{"compound": "H-terminated Si(100)-(2×1), one H per surface dimer atom", "system": "reaction Mo(C6H6)2 → Mo(C6H6)* + C6H6, cell footprint 1.18 nm²", "method": "rev-vdW-DF2//r2SCAN+rVV10", "remark": "r2SCAN+rVV10 missed its lab check on barriers; a lower path may exist; other bonds change too; the saddle covers only part of the step", "activation barrier (from the adsorbed state) [eV]": 1.58}
{"compound": "amorphous Si3N4 with 4.3×10¹⁴ cm⁻² NH2 and 4.3×10¹⁴ cm⁻² NH", "system": "reaction Hthd → thd* + H* (by O-H scission, opening one of the surface's Si-N bonds; Hthd = 2,2,6,6-tetramethyl-3,5-heptanedione (enol)), cell footprint 2.33 nm²", "method": "rev-vdW-DF2//r2SCAN+rVV10", "remark": "r2SCAN+rVV10 missed its lab check on barriers; its edge-sharing tetrahedra may be unusually reactive; one patch of a glass that a learned potential made; the slab has a lower form", "activation barrier (from the adsorbed state) [eV]": 0.46, "transition-state energy (relative to the separated reactants) [eV]": -0.26}
{"compound": "α-cristobalite SiO2(101) terminated by 4.9 non-geminal single silanol groups per nm²", "system": "reaction O-SiMe2(NMe2)* + NH2 → O-SiMe2(NMeCH2)* + NH3 (hydrogen abstraction by a radical; following O-H* + SiMe2(NMe2)2 → O-SiMe2(NMe2)* + HNMe2; the grafted Si is bonded to one O of the surface), cell cross-section 1.63 nm² parallel to the surface", "method": "rev-vdW-DF2//r2SCAN+rVV10", "remark": "not checked against measurements; depends on whether the radical takes a hydrogen bond", "activation barrier (from the adsorbed state) [eV]": -0.03, "transition-state energy (relative to the separated reactants) [eV]": -0.19, "reverse barrier (from the adsorbed products) [eV]": 0.66, "overall barrier (largest rise from any state to a later one, desorption included) [eV]": 0.17}
{"compound": "bare (100) face of TiN", "system": "reaction phenol → C6H5O* + H* (by C-H scission, on the surface's metal atoms), cell footprint 1.16 nm²", "method": "RPBE//r2SCAN+rVV10", "remark": "r2SCAN+rVV10 missed its lab check on barriers", "activation barrier (from the adsorbed state) [eV]": 1.58, "transition-state energy (relative to the separated reactants) [eV]": 1.93}
{"compound": "H/Si0.5Ge0.5(100)-(2×1) at a coverage of one H on each dimer atom", "system": "etch step (*Si)2SiF2 + HF(g) → (*Si)SiF3 + *SiH (HF breaking the Si-Si back bond; once the site has reacted with 1 HF), Si site, nearest neighbors before the step: F 1.60 Å, F 1.61 Å, Si 2.34 Å, Si 2.35 Å, bond broken: 2.35 Å, cell area: 1.22 nm²", "method": "RPBE//r2SCAN+rVV10", "remark": "r2SCAN+rVV10 missed its lab check on barriers; a lower path may exist; one random arrangement of the alloy", "activation barrier (from the adsorbed state) [eV]": 1.60, "transition-state energy (relative to the separated reactants) [eV]": 1.62, "reverse barrier [eV]": 2.40}
{"compound": "bare α-MoO3(010)", "system": "ligand transfer O* + SOCl2 → O-SOCl* + Cl*, which hands Cl to a top Mo atom (originally bonded to 6 O), 1.29 nm² cell", "method": "r2SCAN+rVV10", "remark": "not checked against measurements; a lower path may exist; the slab may be too thin", "activation barrier (from the adsorbed state) [eV]": 1.82, "transition-state energy (relative to the separated reactants) [eV]": 1.53, "reverse barrier [eV]": 0.35, "overall barrier (largest rise from any state to a later one) [eV]": 1.82}
{"compound": "non-crystalline HfO2 with 6.7 surface OH groups per square nanometer", "system": "reaction O-H* + Ru(cymene)(chd) → O-Ru(cymene)(chd·H)* (Ru(cymene)(chd) = (1,3-cyclohexadiene)(p-cymene)ruthenium), cell footprint 1.19 nm²", "method": "optB88-vdW//r2SCAN+rVV10", "remark": "r2SCAN+rVV10 missed its lab check on barriers; a lower path may exist; one patch of a glass that a learned potential made", "activation barrier (from the adsorbed state) [eV]": 1.12, "transition-state energy (relative to the separated reactants) [eV]": -0.48}
{"compound": "a-Al2O3 with 7.2 OH groups per nm² after chemisorption of Ru(PhEt)(Et-chd) at a surface O-H site to form O-Ru(PhEt)(Et-chd·H)*", "system": "reaction Ru(PhEt)(Et-chd·H)* + H2 → Ru(Et-chd·H)(H2)* + PhEt (with further changes of bonds), cell footprint 1.11 nm²", "method": "optB88-vdW//r2SCAN+rVV10", "remark": "not checked against measurements; a higher saddle may lie on the way; a lower path may exist; one patch of a glass that a learned potential made; the slab has a lower form", "activation barrier (from the adsorbed state) [eV]": 0.30, "transition-state energy (relative to the separated reactants) [eV]": 0.14}